Computed values

Cd5Se4Te (I-4m2) was studied in PBE, where its average electron effective mass equals 0.05 m_0.
Within PBEsol, TaVC (P3m1, #156) is found to have a bulk modulus B0 of 250 GPa.
Within PBE, a perovskite sodium zinc fluoride(001) slab (10.8 Å film) is found to have an E_vac − E_VBM of 7.20 eV.
Within LDA, a (0001) surface slab of nickel (about 12 Å thick, with Au for the outermost Ni) is found to have a work function φ of 5.37 eV.
a CaMnFeP2(100) slab (I-4m2, #119) (5.7 Å film) was studied in PBE (remark: doubtful), where its N(E) within ~0.2 eV of EF equals 1.292 states/eV per atom.
The (10-10) surface of NiAs-type ScTe (P63/mmc) (7.0 Å film) was studied in PBE, where its N(E) within ~0.2 eV of EF equals 0.674 states/eV per atom.
Within PBE, ordered Sc0.5Al0.5N (Cm, #8) is found to have an average electron effective mass of 1.18 m_0.
Within PBEsol, TaW2NbC3 (Cm, #8) is found to have a cell volume per atom of 11.6 Å³ per atom.
Within PBE, neutral antisite Li on the S sublattice (Li_S) in lithium sulfide (Immm, #71) (under +3.6% of biaxial strain in the (110) plane, 24-atom cell) is found to have an average outward breathing displacement of the defect's nearest neighbours of 0.172 Å and a largest displacement of a host atom of 0.186 Å.
Ge substituting for Al (site 1 of 2) in GaAl4P5 (Cm) (1 in 12) was studied in r2SCAN, where its a-axis length equals 6.706 Å, its cell length b equals 19.32 Å, its c-axis lattice parameter equals 3.890 Å, its ⟨d⟩ from the doped site to its 4 NNs equals 2.401 Å and its relative variation of the volume per atom equals 0.091 %.
Within PBEsol+U, CdZnAl3GaO8 (R3m) is found to have a cell volume per atom of 10.2 Å³ per atom.
hcp Rh (P63/mmc) was studied in AM05, where its N(E) within ~0.2 eV of EF equals 1.568 states/eV per atom and its average vF equals 4.202 10⁵ m/s.
Within r2SCAN, a TiNbCN(110) slab (P4/mmm, #123) (8.7 Å film) (remark: doubtful: it includes the strain energy of another functional's geometry) is found to have a specific surface energy of 1.36 J/m^2.
Substitutional Co on the Cu site (Co_Cu) in copper vanadium selenide (P-43m, #215) (1 in 12) was studied in PBEsol, where its a-axis length equals 5.507 Å, its ⟨d⟩ from the doped site to its 4 NNs equals 2.313 Å and its relative variation of the volume per atom equals -0.622 %.
Within PBE+D3(BJ), Sb8Se5S7 (Pm) is found to have a calculated electronic band gap of 0.88 eV.
Within optB88-vdW, a neutral vacant O site (Vac_O) (next to 1 O, 1 Pb and 2 Ru) in PbRu3O8 (Cmmm, #65) (24-atom cell, from the pure elements) is found to have a formation enthalpy of 2.44 eV.